Computed values

SCAN gives a neutral Mg-on-In antisite in Mg2InN in R-3m (28-atom cell, from the pure elements) (remark: doubtful: it includes the strain energy of another functional's geometry) a formation energy E_f of 0.14 eV.
rev-vdW-DF2 predicts that the neutral Pt vacancy (site 3 of 4) in Pt4Cu2Al9 in #156 (supercell size: 45 atoms, reference: pure elements) (remark: doubtful: it includes the strain energy of another functional's geometry) has a formation energy E_f of 2.89 eV.
PBEsol gives a neutral Co antisite on the P site in CoMoP2 in #194 (supercell size: 32 atoms, reference: pure elements) (remark: doubtful) a formation energy E_f of 3.02 eV.
r2SCAN+D3(BJ) gives the neutral K vacancy in KNa2AsI6 in #146 (supercell size: 40 atoms, reference: pure elements) a formation energy E_f of 4.26 eV.
optB88-vdW predicts that the neutral Ir vacancy in LaIrIn4 in #51 (supercell size: 24 atoms, reference: pure elements) (remark: doubtful: it includes the strain energy of another functional's geometry) has a formation energy E_f of 0.80 eV.
LDA gives the neutral Ge vacancy in KLaGeS4 in #4 (supercell size: 28 atoms, reference: pure elements) (remark: doubtful: it includes the strain energy of another functional's geometry) a formation energy E_f of 3.61 eV.
HSE06 predicts that the neutral Se vacancy in CuAlSe2 (copper aluminum selenide) in #84 (supercell size: 32 atoms, reference: pure elements) (remark: doubtful: it includes the strain energy of another functional's geometry) has a formation energy E_f of 2.65 eV.
HSE06 gives a neutral Cu antisite on the Yb site in YbCu2 in #194 (36-atom simulation cell, Yb-rich chemical potentials) (remark: doubtful: it includes the strain energy of another functional's geometry) a formation energy E_f of -0.13 eV.